First-principles data

At the hybrid DFT (HSE06) level, a magnesium substitutional on calcium in β-CaB2H8 (P4_2/m) (1/4 substitution) shows a computed widest gap near the Fermi level of 6.355 eV and a computed gap between filled and empty levels of 6.355 eV.

According to hybrid DFT (HSE06), the (11-20) face of MnScCsBr6 (P312) (thickness t = 10.2 Å) has a mean distance to the nearest neighbour of 2.686 Å, a distance between the film's outermost nuclei of 10.87 Å and a shortest distance between two atoms of 2.454 Å.

At the PET-MAD-S 1.6 (machine-learned potential) level, a neutral Ca-on-La antisite in Ca2La2Ru (P4/mmm) (30-atom cell, from the pure elements) shows a defect formation energy of 0.37 eV.

According to hybrid DFT (HSE06), the (111) face of Rh3Ru (Pm-3m) (thickness t = 8.7 Å) has a work function of 4.98 eV.

At the MACE-MPA-0 (machine-learned potential) level, the (100) face of Fe7Mn (Cmmm) (thickness t = 6.9 Å) shows a surface energy of 2.58 J/m2.

At the HISS level, GaAuAg2F6 (C2/m) shows a computed band gap of 3.84 eV.

According to DFT (r2SCAN), PdZr2H2 (I4/mmm) has a lattice constant a of 3.218 Å, a lattice constant c of 12.48 Å, a density of 7.479 g/cm³, a mean distance to the nearest neighbour of 2.253 Å and a shortest distance between two atoms of 2.094 Å.

At the DFT (LDA) level, ordered Cs0.5Na2.5Bi (P3m1) shows a volume of 34.0 Å³/atom.

At the PBEsol+U level, the (001) face of TiNa2O3 (C2/c) (thickness t = 10.0 Å) shows a computed band gap of 3.46 eV.

At the HISS level, NiHf2Si2 (P4/mbm) shows a density of states within about 0.4 eV of the Fermi level of 0.252 states/eV per atom.

According to DFT (LDA), Ni3Ti5 (P4/mmm) (remark: doubtful: it includes the strain energy of another functional's geometry) has an energy of formation of -0.30 eV/atom.

At the BEEF-vdW level, the (010) surface of Cd4S3Se (C2/m) (5.8 Å film) shows a work function of 5.21 eV.

At the r²SCAN+D3(BJ) level, a ruthenium substitutional on zinc in orthorhombic ZnSiN2 (12.5% Ru substitution) shows a net spin moment of the cell of 2 μB and a largest spin moment on one atom of 1.228 μB.

According to r²SCAN+D3(BJ), a magnesium substitutional on indium in InSiTe3 (P-31m) (1/6 substitution) has a computed widest gap near the Fermi level of 0.665 eV and a computed gap between filled and empty levels of 0.000 eV.

At the DFT (LDA) level, In3NSb2 (I-4m2) (remark: doubtful: it includes the strain energy of another functional's geometry) shows an energy of formation of 0.16 eV/atom.

According to hybrid DFT (HSE06), a neutral vacancy on the fluorine sublattice in NaK3P2O6F2 (P-3m1) (supercell size: 42 atoms, reference: pure elements) has a defect formation energy of 5.55 eV.